We ran transition-state theory on HSE06-D3(BJ)//r2SCAN+rVV10 on the reaction O-Al(iBu)2* + NH3 → O-Al(iBu)(NH2)* + isobutane (co-reactant's ligand exchange; following O-H* + Al(iBu)3 → O-Al(iBu)2* + isobutane; the grafted Al is bonded to one O and one OH of the surface) on α-cristobalite SiO2(101) with 4.9 single silanols per nm² (1.63 nm² cell) (remark: r2SCAN+rVV10 missed its lab check on barriers; a barrierless path may exist) and found that its log10(r/s⁻¹) per free site from the gas at 1 Torr and 300 °C is 4.2, its log10(r/s⁻¹) per free site from the gas at 1 Torr and 400 °C is 3.9, its common logarithm of the rate coefficient in s⁻¹ for reaction from the adsorbed state at T = 100 °C is 0.9, its common logarithm of the rate coefficient in s⁻¹ for reaction from the adsorbed state at T = 200 °C is 3.4, its common logarithm of the rate coefficient in s⁻¹ for reaction from the adsorbed state at T = 300 °C is 5.0 and its common logarithm of the rate coefficient in s⁻¹ for reaction from the adsorbed state at T = 400 °C is 6.1.